We ran DFT-PBEsol on the band of the O-H stretch of hydrogen-bonded OH bonded to Si (the higher in wavenumber of 2 such; one mode per cell) at the reacting site after the step O-HfCl3* + HCOOH → O-HfCl2(O2CH)* + HCl (earlier: HfCl4 binds at O-H and loses Cl as HCl) on α-cristobalite SiO2(101) with 4.9 single silanols per nm² (1.6 nm² cell) (remark: such values missed their lab check in r2SCAN+rVV10; another conformer than in r2SCAN+rVV10; the product may have lower forms) and found that its harmonic vibrational wavenumber ν̃ is 3474 1/cm.